Calculated properties

When N on O's site in α-Al2O3 in R-3c (charge +2, spin 1/2, about C1 symmetry, nucleus: Al with 5 O at 1.85 to 1.99 Å and 1 N at 1.96 Å, 1.96 Å from the atom with the most spin) is calculated with PBEsol on HSE06 geometries (remark: the isotropic part lacks core polarization), the isotropic ²⁷Al hyperfine coupling a is -17.3 MHz and the axial ²⁷Al hyperfine coupling b (A∥ = a + 2b) is 0.52 MHz.